Simulation summary

transition-state theory on rev-vdW-DF2//r2SCAN+rVV10 predicts that the reaction CoCp2 → Co(C5H5)* + C5H5* (CoCp2 = bis(cyclopentadienyl)cobalt) on amorphous HfO2 surface bearing 6.7 OH groups per nm² (at a gas pressure of 10 Pa, in a 1.19 nm² simulation cell) (remark: this method missed its lab check on sticking probabilities; a lower path may exist; a spin crossing wasn't calculated; a structure isn't fully relaxed; its electronic state is in doubt; one patch of a glass that a learned potential made; the path was followed in a higher electronic state; the saddle covers only part of the step; with estimated vibrations) has a log10 of the surface reaction rate constant relative to the adsorbed state, k in s⁻¹, T = 250 °C of -7.4.
transition-state theory on HSE06-D3(BJ)//r2SCAN+rVV10 predicts that the reaction O-H* + CoCp(CO)2 → O-Co(CO)2* + CpH (CoCp(CO)2 = dicarbonyl(cyclopentadienyl)cobalt) at a full inhibitor layer of bis(dimethylamino)dimethylsilane (bound by SiMe2(NMe2)2 + H* → SiC4H12N* + C2H7N; 2.1 per nm²) on amorphous SiO2 surface bearing 4.1 OH groups per nm² (at a gas pressure of 10 Pa, in a 1.45 nm² simulation cell) (remark: not checked against measurements; one patch of a glass that a learned potential made; the slab has a lower form; with estimated vibrations) has a log10 of the surface reaction rate constant relative to the adsorbed state, k in s⁻¹, T = 250 °C of -10.3.